compound & symmetry & system & theory & result & experiment \\
\hline
Na3AuO & Pm-3m & - & GGA-PBEsol & lattice parameter along the a axis 4.548 Å; calculated density 4.976 g/cm³; nearest-neighbor distance averaged over all atoms 2.463 Å; mean bond length at the Na site for 2-fold coordination 2.274 Å & - \\
BaAg2S2 & P-3m1 & K-on-Ba substitution (K_Ba), doped with 16.7% potassium & GGA-PBEsol & lattice parameter along the a axis 4.267 Å; length of lattice vector c 7.186 Å; average distance from the dopant site to its 6 nearest neighbors 3.123 Å; relative variation of the volume per atom -0.628 % & - \\
ilmenite-type ZnGeO3 & - & Sb-on-Ge substitution (Sb_Ge), 1/8 substitution & GGA-PBE & lattice parameter along the a axis 5.109 Å; length of lattice vector c 14.20 Å; average distance from the dopant site to its 6 nearest neighbors 2.060 Å; relative variation of the volume per atom 3.396 % & - \\
Sr3HfTi2O9 & Cmmm & Bi substituting for Ti, 1 in 4 & GGA-PBEsol & lattice parameter along the a axis 5.651 Å; b lattice parameter 17.24 Å; length of lattice vector c 4.045 Å; average distance from the dopant site to its 6 nearest neighbors 2.172 Å; relative variation of the volume per atom 5.279 % & - \\
BaPt5 & P6/mmm & Zn-on-Pt substitution (Zn_Pt) (6-fold site), doped with 6.67% zinc & GGA-PBE & lattice parameter along the a axis 5.615 Å; length of lattice vector c 4.330 Å; average distance from the dopant site to its 6 nearest neighbors 2.693 Å; relative variation of the volume per atom -0.203 % & - \\
SiGeO4 & Cmmm & Ti-on-Ge substitution (Ti_Ge), in-plane biaxial strain of -2.25%, (001)-oriented ({001} in the tetragonal setting), 1 of 4 sites doped & GGA-PBEsol & lattice parameter along the a axis 5.926 Å; b lattice parameter 5.991 Å; length of lattice vector c 2.846 Å; average distance from the dopant site to its 6 nearest neighbors 1.904 Å; relative variation of the volume per atom 0.781 % & - \\
wurtzite InN & P63mc & Ga-on-In substitution (Ga_In), 1/18 substitution & GGA-PBEsol & lattice parameter along the a axis 3.520 Å; length of lattice vector c 5.693 Å; average distance from the dopant site to its 4 nearest neighbors 1.986 Å; relative variation of the volume per atom -1.647 % & - \\
Sc2InN3 & P-3m1 & Ti-on-Sc substitution (Ti_Sc) (site 1 of 2), 1/12 substitution & GGA-PBE & lattice parameter along the a axis 3.231 Å; length of lattice vector c 15.80 Å; average distance from the dopant site to its 6 nearest neighbors 2.173 Å; relative variation of the volume per atom -1.007 % & - \\
HfTe2 & P-3m1 & - & PBE+D3(BJ) & lattice parameter along the a axis 3.883 Å; length of lattice vector c 6.562 Å & a = 3.949, c = 6.651 Å (octahedral coordination) \\
Cd4SSe3 & P3m1 & - & r²SCAN & lattice parameter along the a axis 4.299 Å; length of lattice vector c 14.02 Å & - \\
MgGaN & P4/nmm & - & GGA-PBEsol & lattice parameter along the a axis 3.167 Å; length of lattice vector c 7.451 Å; calculated density 4.801 g/cm³; nearest-neighbor distance averaged over all atoms 1.952 Å; shortest nearest-neighbor distance 1.857 Å & - \\
MgZnCl4 & C2/m & - & PBE+D3(BJ) & lattice parameter along the a axis 11.92 Å; b lattice parameter 3.588 Å; length of lattice vector c 6.209 Å; calculated density 2.940 g/cm³; nearest-neighbor distance averaged over all atoms 2.480 Å; conventional unit-cell parameter β 99.97 degrees & - \\
Ba2LaNbO6 & C2/m & Ti-on-La substitution (Ti_La), 1/4 substitution & GGA-PBEsol & lattice parameter along the a axis 10.46 Å; b lattice parameter 5.981 Å; length of lattice vector c 6.013 Å; average distance from the dopant site to its 6 nearest neighbors 2.078 Å; relative variation of the volume per atom -2.663 % & - \\
InAlN2 & I-42d & Zr substituting for In, 1 in 8 & r²SCAN & lattice parameter along the a axis 4.723 Å; length of lattice vector c 9.206 Å; average distance from the dopant site to its 4 nearest neighbors 2.094 Å; relative variation of the volume per atom 0.916 % & - \\
HfPt2S6 & C2/m & - & PBE+D3(BJ) & lattice parameter along the a axis 17.83 Å; b lattice parameter 3.576 Å; length of lattice vector c 5.460 Å; calculated density 7.263 g/cm³; nearest-neighbor distance averaged over all atoms 2.417 Å; conventional unit-cell parameter β 91.58 degrees & - \\
Sn3Si & R3m & - & GGA-PBE & lattice parameter along the a axis 4.485 Å; length of lattice vector c 22.08 Å; calculated density 4.977 g/cm³; nearest-neighbor distance averaged over all atoms 2.690 Å; minimum interatomic distance excluding H atoms 2.623 Å & - \\
WTe2 & Pmn21 & I substituting for Te (site 3 of 4), 1 in 16 & PBE+D3(BJ) & lattice parameter along the a axis 3.499 Å; b lattice parameter 6.253 Å; length of lattice vector c 13.75 Å; average distance from the dopant site to its 3 nearest neighbors 2.740 Å; relative variation of the volume per atom 0.945 % & - \\
TiZrCN & R3m & B substituting for N (next to 6 Ti), 25% B & r²SCAN & lattice parameter along the a axis 3.201 Å; length of lattice vector c 31.20 Å; average distance from the dopant site to its 6 nearest neighbors 2.262 Å; relative variation of the volume per atom 2.298 % & - \\
Hf6C5 & C2/m & Cl-on-C substitution (Cl_C) (site 3 of 3), doped with 6.67% chlorine & r²SCAN & lattice parameter along the a axis 5.743 Å; b lattice parameter 9.895 Å; length of lattice vector c 5.720 Å; average distance from the dopant site to its 6 nearest neighbors 2.498 Å; relative variation of the volume per atom 1.926 % & - \\
SrZrPd4Ga4 & Cmm2 & - & GGA-PBE & lattice parameter along the a axis 5.892 Å; b lattice parameter 5.897 Å; length of lattice vector c 10.87 Å & - \\
CaCdSSe & Pmm2 & Ga substituting for Cd, 12.5% Ga & GGA-PBE & lattice parameter along the a axis 4.399 Å; b lattice parameter 4.468 Å; length of lattice vector c 6.184 Å; average distance from the dopant site to its 4 nearest neighbors 2.524 Å; relative variation of the volume per atom -0.404 % & - \\
Hf2CN & R-3m & - & GGA-PBEsol & lattice parameter along the a axis 3.223 Å; length of lattice vector c 31.48 Å & - \\
MgSiN2 & P3m1 & Cu substituting for Mg, 1 in 9 & GGA-PBEsol & lattice parameter along the a axis 3.062 Å; length of lattice vector c 5.297 Å; average distance from the dopant site to its 4 nearest neighbors 1.975 Å; relative variation of the volume per atom -1.038 % & - \\
LaY & P-6m2 & - & GGA-PBEsol & lattice parameter along the a axis 3.619 Å; length of lattice vector c 5.787 Å; calculated density 5.762 g/cm³; nearest-neighbor distance averaged over all atoms 3.569 Å; mean bond length at the La site for 12-fold coordination 3.594 Å & - \\
CuPt-ordered InGaSb2 & R3m & - & GGA-PBE & lattice parameter along the a axis 4.533 Å; length of lattice vector c 22.25 Å; calculated density 5.385 g/cm³; nearest-neighbor distance averaged over all atoms 2.734 Å; shortest nearest-neighbor distance 2.688 Å & - \\
Ge3Si3N8 & R3 & O-on-N substitution (O_N) (next to 2 Ge and 1 Si), 1/16 substitution & GGA-PBEsol & lattice parameter along the a axis 9.478 Å; length of lattice vector c 5.756 Å; average distance from the dopant site to its 3 nearest neighbors 1.914 Å; relative variation of the volume per atom 1.529 % & - \\
TiHfCN & R3m & P-on-C substitution (P_C), 1/7 substitution & GGA-PBEsol & lattice parameter along the a axis 3.164 Å; length of lattice vector c 15.38 Å; average distance from the dopant site to its 6 nearest neighbors 2.392 Å; relative variation of the volume per atom 3.465 % & - \\
In2ScAlN4 & Pm & O-on-N substitution (O_N) (next to 3 In and 1 Sc), doped with 6.25% oxygen & GGA-PBEsol & lattice parameter along the a axis 5.879 Å; b lattice parameter 3.381 Å; length of lattice vector c 5.918 Å; average distance from the dopant site to its 4 nearest neighbors 2.138 Å; relative variation of the volume per atom 0.552 % & - \\
TiCr3Al2C2 & P3m1 & - & GGA-PBEsol & lattice parameter along the a axis 2.865 Å; length of lattice vector c 12.82 Å & - \\
Tl2CO & P3m1 & F-on-O substitution (F_O), 1/9 substitution & GGA-PBEsol & lattice parameter along the a axis 3.800 Å; length of lattice vector c 5.898 Å; average distance from the dopant site to its 4 nearest neighbors 2.507 Å; relative variation of the volume per atom 1.367 % & - \\
HfTiN & Cmmm & - & GGA-PBEsol & lattice parameter along the a axis 6.957 Å; b lattice parameter 7.474 Å; length of lattice vector c 3.119 Å & - \\
Fe6PtAu & P4/mmm & - & GGA-PBEsol & lattice parameter along the a axis 3.698 Å; length of lattice vector c 7.377 Å & - \\